r2SCAN gives tetragonal Cu2YMg (P4/mmm) a cell volume per atom of 18 Å³/atom.